gas-phase ligand exchange Si(CH3)3(N(CH3)2) + BH3 → SiH(CH3)3 + BH2N(CH3)2
functional: transition-state theory with Eckart tunneling on PW6B95-D3(BJ)//ωB97X-D3(BJ)
remark: not checked against measurements; overstated, as the saddle lies below the reactants
log10 of the high-pressure-limit rate constant (cm³ molecule⁻¹ s⁻¹) at 100 °C: -9.5
log10 of the high-pressure-limit rate constant (cm³ molecule⁻¹ s⁻¹) at 200 °C: -10.4
log10 of the high-pressure-limit rate constant (cm³ molecule⁻¹ s⁻¹) at 300 °C: -11.1
log10 of the high-pressure-limit rate constant (cm³ molecule⁻¹ s⁻¹) at 400 °C: -11.6

gas-phase abstraction Cu(iPr-amd) + H → Cu(CH3CH(CH3)NC(CH2)NCH(CH3)CH3) + H2, iPr-amd: N,N'-diisopropylacetamidinate
functional: transition-state theory with Eckart tunneling on ωB97M-V//ωB97X-D3(BJ)
remark: not checked against measurements
log10 of the high-pressure-limit rate constant (cm³ molecule⁻¹ s⁻¹) at 100 °C: -15.3
log10 of the high-pressure-limit rate constant (cm³ molecule⁻¹ s⁻¹) at 200 °C: -14.4
log10 of the high-pressure-limit rate constant (cm³ molecule⁻¹ s⁻¹) at 300 °C: -13.8
log10 of the high-pressure-limit rate constant (cm³ molecule⁻¹ s⁻¹) at 400 °C: -13.4

gas-phase reaction HfCp2Cl2 + HOSiH2OSiH2OH → Hf(OSiH2OSiH2OH)CpCl2 + CpH, path: direct proton transfer from the second OH; second reactant: a molecular model of a pair of neighbouring silanols; surface modeled: silica
functional: transition-state theory with Eckart tunneling on ωB97M-V//ωB97X-D3(BJ)
remark: not checked against measurements; part of the path wasn't followed, so the barrier may be higher; a far lower saddle may exist
log10 of the high-pressure-limit rate constant (cm³ molecule⁻¹ s⁻¹) at 100 °C: -22.8
log10 of the high-pressure-limit rate constant (cm³ molecule⁻¹ s⁻¹) at 200 °C: -21.7
log10 of the high-pressure-limit rate constant (cm³ molecule⁻¹ s⁻¹) at 300 °C: -21.0
log10 of the high-pressure-limit rate constant (cm³ molecule⁻¹ s⁻¹) at 400 °C: -20.4

reaction of BBr3 with HCOOH to form BBr2OCHO and HBr in the gas phase
functional: transition-state theory with Eckart tunneling on r2SCAN-D4//ωB97X-D3(BJ)
remark: the same calculation in ωB97M-V missed its lab check on rates; overstated, as the saddle lies below the reactants
log10 of the high-pressure-limit rate constant (cm³ molecule⁻¹ s⁻¹) at 100 °C: -11.7
log10 of the high-pressure-limit rate constant (cm³ molecule⁻¹ s⁻¹) at 200 °C: -12.2
log10 of the high-pressure-limit rate constant (cm³ molecule⁻¹ s⁻¹) at 300 °C: -12.6
log10 of the high-pressure-limit rate constant (cm³ molecule⁻¹ s⁻¹) at 400 °C: -12.8

gas-phase formation of Hf(SiH3)F3 and HF from HfF4 and SiH4 by silylation
functional: transition-state theory with Eckart tunneling on r2SCAN-D4//ωB97X-D3(BJ)
remark: not checked against measurements
log10 of the high-pressure-limit rate constant (cm³ molecule⁻¹ s⁻¹) at 100 °C: -39.6
log10 of the high-pressure-limit rate constant (cm³ molecule⁻¹ s⁻¹) at 200 °C: -33.1
log10 of the high-pressure-limit rate constant (cm³ molecule⁻¹ s⁻¹) at 300 °C: -29.2
log10 of the high-pressure-limit rate constant (cm³ molecule⁻¹ s⁻¹) at 400 °C: -26.5

MoF6 + SiH(CH3)3 → MoHF5 + SiF(CH3)3 (gas-phase ligand exchange)
functional: transition-state theory with Eckart tunneling on ωB97M-V//ωB97X-D3(BJ)
remark: not checked against measurements; part of the path wasn't followed, so the barrier may be higher
log10 of the high-pressure-limit rate constant (cm³ molecule⁻¹ s⁻¹) at 100 °C: -22.7
log10 of the high-pressure-limit rate constant (cm³ molecule⁻¹ s⁻¹) at 200 °C: -21.0
log10 of the high-pressure-limit rate constant (cm³ molecule⁻¹ s⁻¹) at 300 °C: -19.8
log10 of the high-pressure-limit rate constant (cm³ molecule⁻¹ s⁻¹) at 400 °C: -19.0

gas-phase oxygen transfer Pt(CH3)2(cod) + N2O → PtO(CH3)2(cod) + N2, cod: 1,5-cyclooctadiene
functional: transition-state theory with Eckart tunneling on PBE0-D3(BJ)//ωB97X-D3(BJ)
remark: the same calculation in ωB97M-V missed its lab check on rates
log10 of the high-pressure-limit rate constant (cm³ molecule⁻¹ s⁻¹) at 100 °C: -43.1
log10 of the high-pressure-limit rate constant (cm³ molecule⁻¹ s⁻¹) at 200 °C: -36.7
log10 of the high-pressure-limit rate constant (cm³ molecule⁻¹ s⁻¹) at 300 °C: -32.4
log10 of the high-pressure-limit rate constant (cm³ molecule⁻¹ s⁻¹) at 400 °C: -29.4

gas-phase silylation SiHCl3 + SiHCl3 → SiHCl2SiCl3 + HCl
functional: transition-state theory with Eckart tunneling on r2SCAN-D4//ωB97X-D3(BJ)
remark: not checked against measurements
log10 of the high-pressure-limit rate constant (cm³ molecule⁻¹ s⁻¹) at 100 °C: -49.6
log10 of the high-pressure-limit rate constant (cm³ molecule⁻¹ s⁻¹) at 200 °C: -42.2
log10 of the high-pressure-limit rate constant (cm³ molecule⁻¹ s⁻¹) at 300 °C: -37.3
log10 of the high-pressure-limit rate constant (cm³ molecule⁻¹ s⁻¹) at 400 °C: -33.9